Calculated properties

Fe6TeSe5 (R3) was studied in PBE, where its average volume per atom equals 17.8 Å^3/atom.

Ga3AlN4 (Pm) (-1% biaxial strain in the (001) plane) was studied in GFN1-xTB (tight binding), where its E(ε) − E(0) equals 1.602 meV per atom and its mean in-plane stress σ$_{∥}$ (positive = tensile) equals -2.040 GPa.

InGaAsSb (R3m) (on the lattice of InGaPSb) was studied in PET-OMat-S (machine-learned potential), where its minimum optical phonon frequency ω$_{min}$ at the Γ point (imaginary modes negative) equals 35.16 1/cm.

Within PET-OMat-S+D3(BJ) (machine-learned potential), zinc-blende cadmium selenide is found to have a compression modulus of 50 GPa. As measured, CdSe (P63mc) has a bulk modulus of 53 GPa.